Formula & Symmetry & Case & Functional & Remark & Result \\
\hline
InBiS2 & R-3m & - & AM05 & - & E$_{f}$ -0.4 eV per atom \\
BaNaSF & P4/nmm & - & r²SCAN+D3(BJ)-ATM & - & V/N 22 Å³ per atom \\
Ti2SSeTe2 & P3m1 & -3.6% biaxial strain in the (0001) plane, other dimensions held & rVV10 & - & lowest ω$_{opt}$(Γ) (< 0 if imaginary) 27.12 cm⁻¹ \\
SnCd$_{4}$S$_{5}$ & I4/mmm & at 2 GPa & SCAN & - & computed E$_{gap}$ 0.0 eV \\
Al$_{3}$CoMg$_{2}$ & P6$_{3}$/mmc & - & optB86b-vdW & - & E$_{f}$ -0.2 eV per atom \\
TiGeO$_{4}$ & I$\bar{4}$m2 & -2.4% biaxial strain in the (001) plane & GGA-PBEsol & doubtful & harmonic mean of the directional hole effective masses 2.187 m₀ \\
D019 InNi$_{3}$ & - & -2.4% uniaxial strain along [1-100] & r²SCAN & - & lowest ω$_{opt}$(Γ) (< 0 if imaginary) 83.23 cm⁻¹ \\
ZnCd$_{2}$S$_{3}$ & P6$_{3}$mc & - & r²SCAN & - & V/N 23 Å³ per atom \\